Simulation summary

[HISS] Pb3HgSeTe3 (Amm2): lowest optical-branch frequency at the BZ center (negative for an imaginary mode) = 28.88 cm⁻¹
[HISS] rubidium chromium chloride Rb2CrCl4 (I4/mmm): lowest optical-branch frequency at the BZ center (negative for an imaginary mode) = 48.34 cm⁻¹
[PET-OMat-S (machine-learned potential)] Mn-In-Al compound Mn2InAl (P4/mmm), on the lattice of Mn2InGa: lowest optical-branch frequency at the BZ center (negative for an imaginary mode) = 109.6 cm⁻¹
[PBEsol] lithium iron fluoride LiFeF6 (P312), on the lattice of LiRuF6: lowest optical-branch frequency at the BZ center (negative for an imaginary mode) = 92.20 cm⁻¹
[r²SCAN] Sc-Ru-Pt compound Sc2RuPt (P4/mmm), +3% biaxial strain in the (100) plane, other dimensions held: lowest optical-branch frequency at the BZ center (negative for an imaginary mode) = 111.6 cm⁻¹
[r²SCAN] CaIrRhO6 (P312), on the lattice of BaIrRhO6: lowest optical-branch frequency at the BZ center (negative for an imaginary mode) = -414.4 cm⁻¹
[HSE06] cubic ZrC, -1% uniaxial strain along [111]: lowest optical-branch frequency at the BZ center (negative for an imaginary mode) = 401.8 cm⁻¹
[PBEsol] RbAgAlF6 (C2): lowest optical-branch frequency at the BZ center (negative for an imaginary mode) = 28.27 cm⁻¹
[r²SCAN] Zn3SSe2 (Cmc21): lowest optical-branch frequency at the BZ center (negative for an imaginary mode) = 59.23 cm⁻¹, lattice thermal conductivity (κxx + κyy + κzz)/3 at room temperature = 14.73 W/mK, direction-averaged lattice contribution to the thermal conductivity at room temperature with every element isotopically pure = 15.42 W/mK
[PBEsol] BaSrAl2Ga2O8 (P-3): lowest optical-branch frequency at the BZ center (negative for an imaginary mode) = 55.57 cm⁻¹, relative permittivity εr (electronic contribution, averaged over directions) = 3.321, mean long-wavelength refractive index = 1.822, birefringence n∥ − n⊥ relative to the optic axis = -0.051
[r2SCAN+D3(BJ)] InSbS4 (P2/m): lowest optical-branch frequency at the BZ center (negative for an imaginary mode) = 73.04 cm⁻¹
[PBEsol] Sc2ZnTiO6 (R-3): lowest optical-branch frequency at the BZ center (negative for an imaginary mode) = 118.9 cm⁻¹, relative permittivity εr (electronic contribution, averaged over directions) = 5.421, mean long-wavelength refractive index = 2.328, birefringence n∥ − n⊥ relative to the optic axis = 0.046